First-principles data

| compound | space group | system | theory | remark | ΔE_sub [eV] |
|---|---|---|---|---|---|
| ordered Rb1.5K0.5AgSb | Pm | Na_K center, sublattice concentration 1/4 | r2SCAN+D3(BJ)-ATM+SOC | doubtful: it includes the strain energy of another functional's geometry | 0.33 |
| AlB2-type YB2 | P6/mmm | Se substituting for B, 1 in 36 | HSE06 | - | -0.03 |
| Hf5Zr2C3N4 | Cm | O_N center (site 3 of 4), sublattice concentration 1/12 | PBEsol | - | -1.51 |
| BaPd2Al9 | P6/mmm | Pt substituting for Pd, 1 in 4 | LDA | doubtful: it includes the strain energy of another functional's geometry | -0.62 |
| Sc2Co3Al | R-3m | Si_Al center, sublattice concentration 1/4 | BLYP | doubtful: it includes the strain energy of another functional's geometry | -0.37 |
| PtNi3GeSi3 | R3 | Co_Pt center, sublattice concentration 1/4 | LDA | doubtful: it includes the strain energy of another functional's geometry | -0.83 |
| cation-ordered rocksalt Li3NbO4 | - | Au_Nb center, sublattice concentration 1/4 | HSE06 | - | 11.69 |
| Pd25Ge9 | P-3 | Pt_Pd center (next to 3 Ge and 9 Pd), sublattice concentration 1/25 | SevenNet-l3i5 (machine-learned potential) | - | 0.08 |
| LuAuIn | P31m | Ga_Au center (next to 3 In and 6 Lu), sublattice concentration 1/9 | HSE06 | doubtful: it includes the strain energy of another functional's geometry | 0.90 |
| Sr2SnO4 | P42/ncm | Te_Sn center, sublattice concentration 1/4 | SevenNet-0 (machine-learned potential) | - | 2.62 |
| Ba3SiO5 | I4/mcm | Mo_Si center, sublattice concentration 1/4 | LDA | doubtful: it includes the strain energy of another functional's geometry | 5.68 |
| bcc Au | - | Sc_Au center, sublattice concentration 1/32 | SOGGA | doubtful | -2.38 |